Computed values

BiAsO4 (P2_1/m) | r2SCAN+D4 (remark: without LO-TO splitting) | highest-frequency Γ mode without LO–TO splitting 871 1/cm
Ag2PbBr4 (C2/m) | r2SCAN meta-GGA (remark: without LO-TO splitting) | highest-frequency Γ mode without LO–TO splitting 142 1/cm
MgUB2O7 (Pbcm) | r2SCAN meta-GGA (remark: without LO-TO splitting) | highest-frequency Γ mode without LO–TO splitting 1518 1/cm
ScSiO2(PO4) (P1) | r2SCAN meta-GGA (remark: without LO-TO splitting) | highest-frequency Γ mode without LO–TO splitting 1144 1/cm